AlTa2C (R3m, no. 160); WC (remark: doubtful: it includes the strain energy of another functional's geometry); formation energy per atom -0.59 eV atom⁻¹
CuAuCa2 (Amm2, no. 38); DFT-PBEsol; formation energy per atom -0.45 eV atom⁻¹